{"compound": "rhombohedral GaAl₇As₄Sb₄", "space_group": "R3m", "system": "neutral Sb vacancy defect (site 2 of 4), supercell size: 48 atoms, reference: pure elements", "method": "r2SCAN meta-GGA", "remark": "doubtful: it includes the strain energy of another functional's geometry", "energy of formation [eV]": 3.24}
{"compound": "tetragonal NpAs₂", "space_group": "P4/nmm", "system": "neutral As vacancy defect (5-fold site), Np-rich environment, 24 atoms per supercell", "method": "DFT (PBEsol)", "energy of formation [eV]": 1.72}
{"compound": "rhombohedral La₂TeH₄", "space_group": "R-3m", "system": "neutral La vacancy defect, supercell size: 49 atoms, reference: pure elements", "method": "r2SCAN+D3(BJ)-ATM+SOC", "remark": "doubtful: it includes the strain energy of another functional's geometry", "energy of formation [eV]": 9.17}
{"compound": "rhombohedral Co₃Te₄", "space_group": "R-3m", "system": "neutral Te vacancy defect (site 2 of 2), Co-rich environment, 28 atoms per supercell", "method": "PET-OMat-S (machine-learned potential)", "remark": "doubtful: it includes the strain energy of another functional's geometry", "energy of formation [eV]": 1.40}
{"compound": "tetragonal SrCaMnO₄", "space_group": "I4mm", "system": "neutral Sr vacancy defect, supercell size: 28 atoms, reference: pure elements", "method": "TM", "remark": "doubtful: it includes the strain energy of another functional's geometry", "energy of formation [eV]": 8.60}
{"compound": "hexagonal Mo₃Ru₂Ni", "space_group": "P-6m2", "system": "neutral Ni vacancy defect, supercell size: 54 atoms, reference: pure elements", "method": "HSE06 hybrid DFT", "remark": "doubtful: it includes the strain energy of another functional's geometry", "energy of formation [eV]": 1.97}
{"compound": "TiNbAl2", "space_group": "P4/mmm", "system": "neutral Al vacancy, 32-atom cell, from the pure elements", "method": "DFT (PBEsol)", "energy of formation [eV]": 2.84}
{"compound": "tetragonal MnPd₉Ni₂", "space_group": "P4/mmm", "system": "neutral Mn on the Pd site (site 1 of 4), supercell size: 48 atoms, reference: pure elements", "method": "N12", "remark": "doubtful: it includes the strain energy of another functional's geometry", "energy of formation [eV]": 0.23}
{"compound": "orthorhombic Ca₂AgN", "space_group": "Cmcm", "system": "neutral N vacancy defect, supercell size: 32 atoms, reference: pure elements", "method": "PET-MAD-S 1.6 (machine-learned potential)", "energy of formation [eV]": 2.06}
{"compound": "tetragonal Ni₄Cu₃", "space_group": "I4/mmm", "system": "neutral Ni vacancy defect (site 2 of 2), Cu-rich environment, 35 atoms per supercell", "method": "r2SCAN meta-GGA", "energy of formation [eV]": 1.47}
{"compound": "PtCu3Al", "space_group": "R3m", "system": "neutral Cu vacancy (next to 3 Al and 9 Cu), 35-atom cell, from the pure elements", "method": "PET-OMat-S (machine-learned potential)", "energy of formation [eV]": 1.16}
{"compound": "cubic Mg₆AlO₈", "space_group": "Fm-3m", "system": "neutral O vacancy defect (6-fold site), supercell size: 60 atoms, reference: pure elements", "method": "MACE-MPA-0 (machine-learned potential)", "energy of formation [eV]": 1.42}
{"compound": "HfNb2TiO8", "space_group": "C2", "system": "neutral Nb vacancy, 36-atom cell, from the pure elements", "method": "HSE06 hybrid DFT", "remark": "doubtful: it includes the strain energy of another functional's geometry", "energy of formation [eV]": 1.88}
{"compound": "tetragonal MoPd₆Al", "space_group": "P4/mmm", "system": "neutral Al vacancy defect, supercell size: 32 atoms, reference: pure elements", "method": "HSE06 hybrid DFT", "remark": "doubtful: it includes the strain energy of another functional's geometry", "energy of formation [eV]": 3.27}
{"compound": "tetragonal Mo₆CoPt", "space_group": "P4/mmm", "system": "neutral Co vacancy defect, supercell size: 32 atoms, reference: pure elements", "method": "DFT (PBEsol)", "energy of formation [eV]": 2.76}
{"compound": "tetragonal IrAg₈", "space_group": "I4/mmm", "system": "neutral Ag vacancy defect (next to 10 Ag and 2 Ir), Ir-rich environment, 27 atoms per supercell", "method": "DFT (PBEsol)", "energy of formation [eV]": 1.51}
{"compound": "rhombohedral B₂NP", "space_group": "R3m", "system": "neutral B on the P site (site 2 of 2), supercell size: 32 atoms, reference: pure elements", "method": "DFT (PBEsol)", "energy of formation [eV]": 0.77}
{"compound": "rock salt ScN", "system": "neutral native N interstitial, Sc-rich environment, 32 atoms per supercell", "method": "DFT-LDA", "remark": "doubtful: it includes the strain energy of another functional's geometry", "energy of formation [eV]": 7.48}
{"compound": "triclinic Hf₂Mo₂C₃", "space_group": "P-1", "system": "neutral native Hf interstitial, supercell size: 35 atoms, reference: pure elements", "method": "PET-MAD-S 1.6 (machine-learned potential)", "energy of formation [eV]": 6.37}
{"compound": "hexagonal Co₂PdNi", "space_group": "P-6m2", "system": "neutral Ni on the Pd site, supercell size: 36 atoms, reference: pure elements", "method": "SevenNet-l3i5 (machine-learned potential)", "energy of formation [eV]": -0.55}
{"compound": "trigonal Ga₅AlN₂As₄", "space_group": "P3m1", "system": "neutral As vacancy defect (site 3 of 4), supercell size: 48 atoms, reference: pure elements", "method": "DFT (PBEsol)", "energy of formation [eV]": 2.25}
{"compound": "trigonal Cd₃Hg₂Zn₃S₈", "space_group": "P3m1", "system": "neutral S vacancy defect (site 3 of 8), supercell size: 48 atoms, reference: pure elements", "method": "WC", "remark": "doubtful: it includes the strain energy of another functional's geometry", "energy of formation [eV]": 1.26}
{"compound": "In6AlAs5Sb2", "space_group": "P1", "system": "neutral Cu interstitial, 28-atom cell, from the pure elements", "method": "r2SCAN meta-GGA", "remark": "doubtful", "energy of formation [eV]": 1.72}
{"compound": "Ta2W3S5Se5", "space_group": "Cm", "system": "neutral S vacancy (site 2 of 5), 30-atom cell, from the pure elements", "method": "r2SCAN+D3(BJ)", "energy of formation [eV]": 3.58}
{"compound": "tetragonal ScHfCu", "space_group": "I4mm", "system": "neutral Hf on the Sc site, supercell size: 27 atoms, reference: pure elements", "method": "DFT (PBEsol)", "energy of formation [eV]": -0.20}
{"compound": "Ta3Nb3Pt2", "space_group": "R32", "system": "neutral Nb vacancy, 32-atom cell, from the pure elements", "method": "OFR2", "remark": "doubtful: it includes the strain energy of another functional's geometry", "energy of formation [eV]": 2.45}
{"compound": "orthorhombic Al₂MnWO₈", "space_group": "Cmmm", "system": "neutral Al on the W site, supercell size: 48 atoms, reference: pure elements", "method": "HSE06 hybrid DFT", "remark": "doubtful: it includes the strain energy of another functional's geometry", "energy of formation [eV]": 4.46}
{"compound": "orthorhombic Y₃WO₇", "space_group": "C222₁", "system": "neutral W vacancy defect, supercell size: 44 atoms, reference: pure elements", "method": "DFT (PBEsol)", "energy of formation [eV]": 5.55}
{"compound": "K2TeBr4I2", "space_group": "C2/m", "system": "neutral K vacancy, 36-atom cell, from the pure elements", "method": "DFT (PBEsol)", "energy of formation [eV]": 4.10}
{"compound": "tetragonal BaMg₂Bi₂", "space_group": "I4/mmm", "system": "neutral Mg vacancy defect, supercell size: 45 atoms, reference: pure elements", "method": "r2SCAN+SOC", "remark": "doubtful", "energy of formation [eV]": 1.16}
{"compound": "hexagonal SnSSe", "space_group": "P6₃mc", "system": "neutral native Se interstitial, supercell size: 24 atoms, reference: pure elements", "method": "r2SCAN-L", "remark": "doubtful: it includes the strain energy of another functional's geometry", "energy of formation [eV]": 2.11}
{"compound": "rhombohedral Mg₃Rh₃In", "space_group": "R-3m", "system": "neutral Rh on the Mg site, supercell size: 28 atoms, reference: pure elements", "method": "r2SCAN meta-GGA", "energy of formation [eV]": 1.95}